| crystal | case | functional | result |
|---|---|---|---|
| two-atom system of uncharged Si and Ru in free space | different orbitals for different spins, lowest state found | scalar-relativistic r2SCAN | total spin squared ⟨S²⟩ at an interatomic distance of 0.5 Å 2.00; total spin squared ⟨S²⟩ at an interatomic distance of 0.6 Å 2.01; total spin squared ⟨S²⟩ at an interatomic distance of 0.7 Å 2.01; total spin squared ⟨S²⟩ at an interatomic distance of 0.8 Å 2.01; total spin squared ⟨S²⟩ at an interatomic distance of 0.9 Å 2.01; total spin squared ⟨S²⟩ at an interatomic distance of 1 Å 0.00 |
| two-atom system of uncharged Ar and Kr in free space | different orbitals for different spins, lowest state found | scalar-relativistic r2SCAN | total spin squared ⟨S²⟩ at an interatomic distance of 0.5 Å 2.01; total spin squared ⟨S²⟩ at an interatomic distance of 0.6 Å 2.00; total spin squared ⟨S²⟩ at an interatomic distance of 0.7 Å 2.00; total spin squared ⟨S²⟩ at an interatomic distance of 0.8 Å 2.00; total spin squared ⟨S²⟩ at an interatomic distance of 0.9 Å 2.00; total spin squared ⟨S²⟩ at an interatomic distance of 1 Å 2.00 |
| an isolated pair of neutral Co and Se atoms | lowest electronic state found, spin-unrestricted | scalar-relativistic r2SCAN | total spin squared ⟨S²⟩ at an interatomic distance of 0.25 Å 0.75; total spin squared ⟨S²⟩ at an interatomic distance of 0.3 Å 0.75; total spin squared ⟨S²⟩ at an interatomic distance of 0.35 Å 3.75; total spin squared ⟨S²⟩ at an interatomic distance of 0.4 Å 3.75; total spin squared ⟨S²⟩ at an interatomic distance of 0.45 Å 3.75; total spin squared ⟨S²⟩ at an interatomic distance of 0.5 Å 3.76 |
| an isolated pair of neutral Ru and Cs atoms | lowest electronic state found, spin-unrestricted | scalar-relativistic r2SCAN | total spin squared ⟨S²⟩ at an interatomic distance of 0.35 Å 0.75; total spin squared ⟨S²⟩ at an interatomic distance of 0.4 Å 0.76; total spin squared ⟨S²⟩ at an interatomic distance of 0.45 Å 0.75; total spin squared ⟨S²⟩ at an interatomic distance of 0.5 Å 0.75; total spin squared ⟨S²⟩ at an interatomic distance of 0.6 Å 0.75; total spin squared ⟨S²⟩ at an interatomic distance of 0.7 Å 0.77 |